Simulation summary

PBE+D3(BJ) run on monoclinic ordered Sb2S1.5Se1.5 [P2_1/m], -1% (001) biaxial strain finished: V/N = 24.7 Å³/atom
PET-OMAD-S+D3(BJ) (machine-learned potential) run on orthorhombic CuGaAsBr [I2_12_12_1] finished: V/N = 22.2 Å³/atom
DFT (PBEsol) run on tetragonal ordered Sr0.5Ca0.5RuO3 [I-42m], +2% (001) biaxial strain finished: V/N = 11.7 Å³/atom
DFT (PBE) run on hexagonal Ru-Rh compound Ru3Rh [P-6m2], -1% (0001) biaxial strain finished: V/N = 13.7 Å³/atom
DFT-LDA run on tetragonal La-Al compound LaAl4 [I4/mmm] finished: V/N = 20.3 Å³/atom
r2SCAN meta-GGA run on Ta3V3B8 [Cm], -2.4% biaxial strain in the (001) plane finished: V/N = 9.2 Å³/atom
PET-OMat-S (machine-learned potential) run on rhombohedral ordered Cd0.5Zn0.5O [R3m], +1% (0001) biaxial strain finished: V/N = 14.8 Å³/atom
DFT (PBE) run on BaCaHf2O6 [P4/mmm], at 3 GPa finished: V/N = 14.1 Å³/atom